{"compound": "4H-silicon carbide", "system": "Si-site Ni (Ni_Si), 4H structure, defect on Si_h with net charge -1 and 3 unpaired electrons, carrier scattering not included, 1e20 defects per cm³, mean over crystal directions", "method": "PBEsol (partly with r2SCAN force constants) + T-matrix and Boltzmann transport", "remark": "the same calculation in r2SCAN missed its lab check on dopants that give free carriers; the defect's scattering is probably a little low; leaves out scattering by the defect's spin or reorientation; from a small supercell, whose images affect the defect strongly", "κ_L (300 K, boundary MFP 20 nm) [W/mK]": 24.4, "κ_L (300 K, boundary MFP 100 nm) [W/mK]": 51.6, "κ_L (300 K, boundary MFP 1000 nm) [W/mK]": 97.5}